{"formula": "CoCl2 + Si2H6 → Co(SiH3)2Cl2 (gas phase, oxidative addition)", "xc": "ωB97X-D3(BJ)", "remark": "a species has a lower, rearranged form; the bond is only partly broken in the product; a species is a high-lying doublet, not what would really form", "change in entropy from reactants to products at 298 K and 1 bar [J/(mol K)]": -154.0, "zero-point vibrational energy contribution to the heat of reaction [kJ mol⁻¹]": 8.0}
{"formula": "the gas-phase ligand exchange TaH2I3 + BH3 → TaH3I2 + BH2I", "xc": "ωB97X-D3(BJ)", "change in entropy from reactants to products at 298 K and 1 bar [J/(mol K)]": 36.0, "zero-point vibrational energy contribution to the heat of reaction [kJ mol⁻¹]": -3.0}
{"formula": "the gas-phase protolysis Ru(Me-amd)2(CO)2 + HCOOH → Ru(Me-amd)(HCOO)(CO)2 + HMe-amd", "case": "HMe-amd: N,N'-dimethylacetamidine, Me-amd: N,N'-dimethylacetamidinate", "xc": "ωB97X-D3(BJ)", "change in entropy from reactants to products at 298 K and 1 bar [J/(mol K)]": 12.5, "zero-point vibrational energy contribution to the heat of reaction [kJ mol⁻¹]": 3.9}
{"formula": "the gas-phase protolysis SiH(N(CH3)2)3 + HCl → SiHCl(N(CH3)2)2 + HN(CH3)2", "xc": "ωB97X-D3(BJ)", "change in entropy from reactants to products at 298 K and 1 bar [J/(mol K)]": 37.8, "zero-point vibrational energy contribution to the heat of reaction [kJ mol⁻¹]": 13.7}